When anti-Ruddlesden–Popper Ca4As2O is calculated with r2SCAN meta-GGA (remark: without LO-TO splitting), the highest phonon wavenumber at q = 0 (without LO–TO splitting) is 430 cm-1. When TaNbFe4Ga2 [R-3m] is calculated with MACE-MPA-0 (machine-learned potential), the elastic stiffness coefficient c44 is 87.98 GPa. When the hafnium oxide HfO2 [No. 29] (+3% biaxial strain in the (001) plane, other dimensions held) is calculated with SCAN, the electron effective mass m* is 1.83 m_e. We ran DFT-LDA on a sheet of Hf2TeSeS2 (+0.5% biaxial strain in its plane) and found that its electron effective mass m* is 0.39 m_e. When CaB2CrO6 [R-3] is calculated with GGA-PBE, the volume per atom is 10 Å³/atom. We ran rigid-ion Morse (force field) on the magnesium zinc oxide MgZnO2 [No. 166] (-1% biaxial strain in the (0001) plane) and found that its volume per atom is 9 Å³/atom. When SiGe [No. 186] (started as P63mc) is calculated with GGA-PBE, the lattice parameter a is 3.950 Å, the c-axis length is 19.59 Å, the theoretical density is 3.789 g/cc, the mean nearest-neighbor separation is 2.422 Å and the minimum distance from Si to any other atom is 2.403 Å. When SrTi2B2O7 [No. 155] is calculated with MACE-MPA-0+D3(BJ) (machine-learned potential), the volume per atom is 16 Å³/atom. When intermetallic WTaRh3Al7 [No. 149] is calculated with PET-OMAD-S (machine-learned potential), the K_0 is 159 GPa. When a two-dimensional crystal of tin platinum selenide SnPtSe4 (on the lattice of SnPtS4) is calculated with GGA-PBE, the mean nearest-neighbor separation is 2.541 Å, the vertical height h between the lowest and highest atoms is 3.164 Å and the average Se-site bond length (3 nearest neighbors) is 2.595 Å. When LaBC [I4mm] is calculated with optB88-vdW, the density of electronic states g(E) within roughly 0.2 eV on either side of the Fermi level is 0.466 states/eV per atom and the mean carrier speed at the Fermi energy is 2.479 10⁵ m/s. When marcasite-type RuP2 [No. 58] is calculated with PET-MAD-S 1.6+D3(BJ) (machine-learned potential), the G_H is 129.3 GPa, the E_VRH is 300.6 GPa, the Poisson's ratio ν_H in the Hill approximation is 0.163, the v_L (polycrystal) is 7.141 km s⁻¹, the v_t (polycrystal) is 4.533 km s⁻¹ and the elastic-constant Debye temperature T_D is 610.9 K. When intermetallic Be2Ir4GaAl [No. 166] (+1.6% biaxial strain in the (0001) plane) is calculated with r2SCAN meta-GGA, the strain perpendicular to the (0001) plane is -1.276 %. We ran GGA-PBEsol on the scandium aluminum nitride ScAlN2 [No. 156] (remark: without LO-TO splitting) and found that its highest phonon wavenumber at q = 0 (without LO–TO splitting) is 662 cm-1. We ran DFT-LDA on rock salt TiN [No. 225] (-0.5% uniaxial strain along [001]) and found that its lowest optical-branch frequency at the BZ center (negative for an imaginary mode) is 549.0 cm-1. We ran AM05 on GaScAl2O6 [R3] (-0.75% biaxial strain in the (0001) plane) and found that its reciprocal of the direction-averaged inverse hole effective mass is 1.614 m_e.